Computed values

[DD-PBE0 on HSE06 geometries] monoclinic HfO2 in P21/c, Nb on Hf's site next to Sr on Hf's site, charge -2, spin 1/2, about C1 symmetry, nucleus: Sr with 7 O at 2.29 to 2.47 Å, part of the defect, 3.31 Å from the atom with the most spin (remark: the isotropic part lacks core polarization): isotropic ⁸⁷Sr hyperfine coupling constant = -0.12 MHz, b(⁸⁷Sr) (hyperfine convention A∥ = a + 2b) = -0.10 MHz